DFT results

Within r²SCAN+U, a CaCoSi2O6 pyroxene(110) slab (terminated by O (out of SiO2), with SiO (out of SiO2) and O beneath) is found to have an E_CBM − ESS (lowest unoccupied surface state) of 0.48 eV and a tensile surface stress τ averaged over in-plane directions of 2.3 N/m.
Within r²SCAN, the (10-11) surface of Ba3ZnO4 (space group R-3c) (ending in half a plane of BaZnO over Ba) is found to have an E_CBM − ESS (lowest unoccupied surface state) of 0.14 eV and a tensile surface stress τ averaged over in-plane directions of 0.3 N/m.